Calculated properties

Task: estimate the r2SCAN+rVV10//rev-vdW-DF2 result for the reaction Ni(PF3)4* → Ni(PF3)3* + PF3* on Ni/Si-terminated NiSi(111) (remark: the same calculation in rev-vdW-DF2 missed its lab check).
Answer: reaction barrier measured from the adsorbed reactant 0.93 eV and transition-state energy relative to the gas-phase reactant 0.30 eV